| Formula | Space group | Theory | Theoretical band gap [eV] |
|---|---|---|---|
| Cd₂BiTaO₆ | R3̄, rhombohedral | LAK | 2.53 |